Calculated properties

Within harmonic transition-state theory on rev-vdW-DF2, N2H4* → NH2NH* + H*, Ru(0001), 3.1 Me-amd nm⁻² precoverage (1.59 nm² cell, Me-amd: N,N'-dimethylacetamidinate) (remark: this method missed its lab check on clean surfaces' barriers; any barrier to entering the layer is left out) is found to have a base-10 logarithm of the reaction probability per incident gas molecule at 300 °C, if not blocked by the layer of -3.6.

(CH3)3CNH2* → (CH3)3CNH* + H* on acac-precovered Mo(110) (2.3 acac/nm²) (1.75 nm² cell, acac: acetylacetonate) was studied in harmonic transition-state theory on optB88-vdW//rev-vdW-DF2 (remark: the same calculation in rev-vdW-DF2 missed its lab check on clean surfaces' barriers; the layer has a lower arrangement that the search missed; the barrier may be too high, as the path starts above the reactants' lowest state; any barrier to entering the layer is left out; may be too fast, as any rise to the separated fragments isn't counted), where its base-10 logarithm of the reaction probability per incident gas molecule at 300 °C, if not blocked by the layer equals -5.7.

Within harmonic transition-state theory on RPBE//rev-vdW-DF2, the reaction Rh(Me-amd)(CO)2* → Rh(CO)2* + Me-amd* on Rh(111) precovered with 7.6 CO per nm² (1.57 nm² cell, Me-amd: N,N'-dimethylacetamidinate) (remark: any barrier to entering the layer is left out; may be too fast, as any rise to the separated fragments isn't counted) is found to have a base-10 logarithm of the reaction probability per incident gas molecule at 300 °C, if not blocked by the layer of -22.9.

the elementary step *H2 → 2 *H on Ir(211) in the presence of 2.2 adsorbed EtCp per nm² (slab area 1.82 × 10⁻¹⁴ cm² per cell) was studied in harmonic transition-state theory on optB88-vdW//rev-vdW-DF2 (remark: the same calculation in rev-vdW-DF2 missed its lab check on clean surfaces' barriers; any barrier to entering the layer is left out; the saddle is mainly another motion than the bond's breaking), where its base-10 logarithm of the reaction probability per incident gas molecule at 300 °C, if not blocked by the layer equals -1.5.